Computed values

Q: What does r²SCAN+SOC give for Sr5Mg [P-6m2]?
A: The calculated electronic band gap is 0.00 eV.

Q: What does r²SCAN+D3(BJ) give for SbB₃N₄ [P4̄m2, tetragonal]?
A: The calculated electronic band gap is 0.00 eV.